DFT results

According to DFT (r2SCAN), Hf₂ZrPd₃ (space group Cmmm) has a states at the Fermi level of 0.88 per eV per atom. According to r2SCAN+U, Ba₂FeRhO₆ (space group Fm3̄m) has a calculated whole band gap of the insulating spin of 1.98 eV. According to r2SCAN+rVV10, Pb₃AtBr₅ (space group C2/m) has a mean Bader basin volume (Pb) of 26.3 Å³, a mean Bader basin volume (At) of 55.2 Å³ and a mean Bader basin volume (Br) of 42.6 Å³. At the DFT (r2SCAN) level, LaPd (space group Cmcm) shows a bulk modulus of 70 GPa. According to r2SCAN+U+rVV10 shifted to the HSE06 gap, Cs₂InTiBr₆ (space group C2/m) has a calculated onset above band gap of 0.12 eV, an onset of direct absorption at 10 per μm of 3.40 eV, a direct absorption at 589 nm of 0.00 per μm and an efficiency of an ideal solar cell 0.5 μm thick by direct absorption of 14.9 %. At the DFT (r2SCAN) level, CsNaH₂ (space group P4/nmm) shows an elastic constant (C11) of 22.2 GPa, an elastic constant (C12) of 19.7 GPa, an elastic constant (C13) of 3.5 GPa, an elastic constant (C33) of 30.0 GPa, an elastic constant (C44) of 6.4 GPa and an elastic constant (C66) of 20.5 GPa. At the r2SCAN+rVV10 shifted to the HSE06 gap level, Rb₃Tb₂HoTe₆ (space group C2/m) shows a refractive index at long wavelengths of 2.47, an electronic permittivity of 6.11, a refractive index at 589 nm of 2.76, a birefringence at long wavelengths of 0.153, a birefringence at 589 nm of 0.274 and an onset of direct absorption at 1 per μm of 2.89 eV. According to DFT (r2SCAN), CaAuGe₂ (space group Cmcm) has an interband ε2 (3 eV) of 15 and an interband ε2 (5 eV) of 6.9. According to r2SCAN+U, Ba₂NiPdO₅ (space group Cmc2₁) has a magnetisation of 0.22 T and a spin polarisation at Fermi level of 23 %. According to DFT (r2SCAN), AgAu2In2 (space group P4/mbm) has a colour CIELAB (L*) of 93, a colour CIELAB (a*) of 0.00, a colour CIELAB (b*) of 0.00 and a colour CIELAB (C*) of 0.00. According to DFT (r2SCAN), Fe2Ni3Ir (space group P21/m) has a states at the Fermi level per eV per atom of its element (Fe 3d) of 0.42, a states at the Fermi level per eV per atom of its element (Ni 3d) of 0.41 and a states at the Fermi level per eV per atom of its element (Ir 5d) of 0.37. At the DFT (r2SCAN) level, YV₂Ge₂ (space group I4/mmm) shows a mean interband ε2 from 800 to 2500 nm of 25. At the DFT (r2SCAN) level, Rh7Ga3 (space group C2/m) shows a nearest neighbours (Rh–Ga) of 2.49 Å. According to DFT (r2SCAN), NaCmMo₂O₈ (space group I4̄) has a mean Bader basin volume (Na) of 8.3 Å³, a mean Bader basin volume (Cm) of 16.5 Å³, a mean Bader basin volume (Mo) of 9.8 Å³ and a mean Bader basin volume (O) of 14.3 Å³. According to r2SCAN + spin-orbit coupling, C₁₂H₁₅Cl₂NO₂S (space group Cc) has a r2SCAN gap with the coupling of 4.00 eV. At the DFT (r2SCAN) level, SrMgZn₂Ga (space group Imm2) shows a width of hyperbolic range of 0.00 eV and a mean interband ε2 from 800 to 2500 nm of 22. At the DFT (r2SCAN) level, Hf₆In₂N (space group P3̄m1) shows a plasma frequency of 2.34 eV, a rms Fermi velocity of 2.60 ×10⁵ m/s, a resistivity times mean free path of 26.3 ×10⁻¹⁶ Ω m², a lowest plasma frequency of 2.31 eV, a highest plasma frequency of 2.39 eV and a resistivity times mean free path along best axis of 25.8 ×10⁻¹⁶ Ω m². At the r2SCAN+U shifted to the HSE06 gap level, BiCrO₄ (space group Cmcm) shows a refractive index at 589 nm (along a) of 2.44, a refractive index at 589 nm (along b) of 2.39 and a refractive index at 589 nm (along c) of 2.19. At the hybrid DFT (HSE06) level, Chevrel phase CaMo₆S₈ shows a calculated band gap of 0.00 eV. When it is measured, the band gap is 0 eV (Chevrel phase, a metal, no gap). At the r2SCAN+rVV10 level, C₂H₄BrN₃ (space group P2₁/c) shows an elastic constant (C46) of 1.4 GPa. According to DFT (r2SCAN), YMn2Ga2C (space group P4/mmm) has a wavelength (dip in reflectance) of 410 nm and a reflectance (dip in reflectance) of 44 %. According to DFT (r2SCAN), WFePt₄ (space group P4/mmm) (remark: metallic, and in good metals electrons carry most of the heat) has a bulk over shear modulus of 2.58, a longitudinal sound speed of 4.51 km/s, a transverse sound speed of 2.28 km/s, a mean sound speed of 2.55 km/s, a Debye temperature of 309 K and a minimum lattice thermal conductivity of 0.83 W/(m K). According to r2SCAN+rVV10, AuC₃NH₅Cl (space group P2₁/m) has an electrons per atom (filled shells, C 2p) of 2.9, a band centre from the valence band top (filled shells, C 2p) of -5.09 eV, an electrons per atom (filled shells, Cl 3p) of 5.6 and a band centre from the valence band top (filled shells, Cl 3p) of -1.91 eV. According to hybrid DFT (HSE06), Sn3As2Se6 (space group P-3) has a calculated band gap of 0.23 eV.